Calculated properties

TaWSSe₃ (space group P3m1), Ga_{W} (next to 6 Se), 1 in 6; r2SCAN; N(E) within ~0.4 eV of EF: 0.481 states/eV per atom
Ti₅Ta₅Si₆ (space group Amm2), V_{Ta}⁰ (next to 5 Si, 4 Ta and 6 Ti), 32-atom cell; HSE06; N(E) within ~0.4 eV of EF: 0.483 states/eV per atom
Sc₄ZrN₅ (space group Immm); r2SCAN; cell volume per atom: 11.5 Å³/atom
Cs₂ThH₂S₄ (space group P1̄), (110) surface plane, 6.5 Å film; HSE06; calculated energy band gap: 3.46 eV
Fe5Ni7 (space group C2/m), (100) surface, 5.3 Å film; PBEsol+DMFT; highest long-lived on-site d-electron moment in the paramagnetic (PM) phase: 2.700 μ_B; max. d-shell μ_inst: 2.856 μ_B
Fe₃Co₂Pt₇Ni₂ (space group P4/mmm); PBEsol; K0: 245 GPa
Ag₂CdGeS₄ (space group I4̄2m), (100) surface plane, 11.2 Å film; r2SCAN; surface energy σ: 0.68 J m⁻²
Al₃P₂Sb (space group Imm2), V_{Al}⁰ (next to 2 P and 2 Sb), 54-atom cell, from the pure elements; AM05 (remark: doubtful: it includes the strain energy of another functional's geometry); ΔEf: 2.57 eV
CoPt₉Cu₂ (space group P4/mmm), V_{Pt}⁰ (site 3 of 4), 48-atom cell; r2SCAN; largest local spin magnetic moment μ_spin: 2.322 μ_B
Nb₄VRu (space group P4/mmm), Cu_{Ru}, 1 in 4; AM05; N(E) within ~0.4 eV of EF: 1.049 states/eV per atom
HfTiFe₂Ir₂Ga₂ (space group P4̄m2); PBEsol+DMFT; highest long-lived on-site d-electron moment in the paramagnetic (PM) phase: 0.170 μ_B; max. d-shell μ_inst: 1.681 μ_B
RbBr2Cl (space group P-1), F substituting for Cl, 1 in 6; PBEsol; lattice parameter a: 6.047 Å; unit cell dimension b: 7.552 Å; c-axis lattice parameter: 8.533 Å; mean distance between the dopant and the closest atom: 2.151 Å; ΔV/V (per-atom volumes): -0.817 %
ScAuAg (space group I4mm), (110) surface plane, 9.9 Å film; HSE06; calculated energy band gap: 0.00 eV
HfMnIr₂ (space group Pmmm), Ir_{Mn}⁰, 32-atom cell; r2SCAN; N(E) within ~0.4 eV of EF: 0.391 states/eV per atom; spin polarization near EF: 2.90 %; total spin magnetic moment of the cell: 3.662 μ_B; largest local spin magnetic moment μ_spin: 3.962 μ_B
KCuTe (space group P6₃/mmc), V_{Cu}⁰, 24-atom cell; HSE06 (remark: doubtful); calculated widest band gap in the vicinity of the Fermi level: 1.675 eV; total spin magnetic moment of the cell: 0.000 μ_B; largest local spin magnetic moment μ_spin: 0.000 μ_B
La₆In₂Sb, (101̄0) slab, about 8 Å thick (on the ordered crystal's own axes); PBEsol; lattice parameter a: 4.378 Å; unit cell dimension b: 8.709 Å; average nearest-neighbor distance: 3.232 Å; thickness between the outermost atoms: 5.470 Å